Simulation summary

- bare (111) facet of Cu2O, band of the antisymmetric Cu-O stretch of O bonded to three Cu and Hf (one mode per cell) at the reacting site after the step HfCl4 → HfCl3* + Cl*, 1.2 nm² supercell: r²SCAN+rVV10 (remark: not checked against measurements; another termination may be more stable; the product may have lower forms) infrared intensity (per cell, field normal to the surface) 0.1 km/mol
- monoclinic Ga2O3, (V_O–Li_Ga) defect complex, Ga site with 6 O neighbours at a mean 2.00 Å and O site with 3 Ga neighbours at a mean 1.87 Å, magnetic moment 1 μ_B at q = -1 and 0 μ_B at q = -2, metastable configuration at q = -1: HISS + one-dimensional multiphonon theory with HSE06 coupling (remark: one charge is never the lowest (negative U); such values missed their lab check badly, and real capture can be far faster) direct multiphonon capture cross-section at 300 K (electron capture at charge -1) 1.4e-15 cm²
- amorphous In-Ga-Zn-O (In:Ga:Zn = 1:4:1), O atom (bonded to 2 In and 2 Ga at 1.90 to 2.44 Å), pristine, quenched model 7: r²SCAN (remark: such values missed their lab check; a learned potential made the glass) quadrupole coupling C_Q of ¹⁷O 3.64 MHz, field-gradient asymmetry η 0.56
- amorphous In-Ga-Zn-O (In:Ga:Zn = 2:3:1), Ga atom (bonded to 4 O; 3.93 Å from the defect) at an O vacancy (charge 0; the missing O was bonded to 2 Ga and 1 Zn; nearest metals Ga at 0.9 Å, Ga at 2.0 Å, Zn at 2.2 Å, Zn at 2.9 Å and Ga at 3.2 Å): LAK on r²SCAN geometries (remark: such values missed their lab check; a learned potential made the glass; includes a lasting rearrangement of the glass) quadrupole coupling C_Q of ⁷¹Ga 13.2 MHz
- gas-phase proton-transfer reaction Al(CH3O)F2 + CH3OH → Al(CH3O)2F + HF: r²SCAN-D4//ωB97X-D3(BJ) reaction enthalpy at 298 K 46.4 kJ/mol
- La- and Nb-codoped o-HfO2 (Pca2₁), La at 6.25% and Nb at 6.25% of the cation sublattice, (001) film, -2% biaxial strain, Hf28La2Nb2O64 SQS cell, homogeneous polarization switching with polar and spacer layers interchanged: r²SCAN+rVV10 (remark: not checked against measurements) switching barrier 62.7 meV per formula unit, energy of the reversed state relative to the start, with the dopants left in place -3.0 meV per formula unit, spontaneous polarization (half the charge switched along c) 58.3 μC/cm²
- bare In0.5Ga0.5As(110), F atom (bonded to Ga and In of the surface) of reacted ClF3 (split into Cl (on As and In), F (on Ga), F (on In) and F (on Ga and In)), coverage 0.69 per nm²: r²SCAN+rVV10 (remark: the alloy is an ordered stand-in; other products may be lower) bond length F-Ga (to the surface) 1.90 Å, bond length F-In (to the surface) 2.27 Å, height above the adsorbate-free surface's top heavy atom -2.0 Å
- amorphous oxide of In and Ga in the atomic ratio 1:5, Ga atom (bonded to 5 O; 3.74 Å from the defect) at interstitial H (charge +1; as a hydroxyl; nearest metals Ga at 2.4 Å, Ga at 2.5 Å, Ga at 2.7 Å, Ga at 2.7 Å and In at 3.5 Å): r²SCAN (remark: such values missed their lab check; a learned potential made the glass; includes a lasting rearrangement of the glass) quadrupole coupling C_Q of ⁷¹Ga -23.0 MHz, field-gradient asymmetry η 0.86
- dissociation SiCl4* → SiCl3* + Cl* on the mixed Ru/Si-terminated RuSi(110) surface (CsCl structure) precovered with 16.5 Ru atoms per nm², 0.97 nm² surface supercell: rev-vdW-DF2 (remark: this method missed its lab check on clean surfaces' barriers; the program warned about an electronic state; the saddle is mainly another motion than the bond's breaking; it binds differently on the clean surface; DFT didn't follow the whole path; the clean surface's value is doubtful; further bonds break past the saddle) energy of the transition state less that on the clean surface, both relative to the gas -0.84 eV
- reconstructed bare β-Si3N4(0001), one impact of a neutral 5 eV H atom, 0 K slab, normal-incidence trajectory whose line lies 1.78 Å from N 0.8 Å under the top and 0.46 Å from Si 1.9 Å under the top: r²SCAN molecular dynamics (remark: not checked against measurements; the error in the total energy is over a tenth of the energy lost; one trajectory, not a mean) kinetic energy of the reflected H 4.50 eV, share of its energy that the reflected H keeps 90.0 %
- wurtzite AlN co-doped with Li (8.33% of cation sites) and Hf (16.7% of cation sites), zero pressure, single Al36Hf8Li4N48 SQS realization, uniform (no nucleation or domain walls) switching through the layered hexagonal structure: PBEsol (remark: not checked against measurements) switching barrier 75.8 meV per formula unit, energy of the reversed state relative to the start, with the dopants left in place 2.6 meV per formula unit, spontaneous polarization (half the charge switched along c) 118.2 μC/cm²
- Mg3CdTe4 [P-43m], In on Mg's site, an ordered alloy: DD-RSH-CAM (remark: a charge may not be stable; this method missed its lab check on levels) emission width at 300 K (hole capture at charge 0) 0.37 eV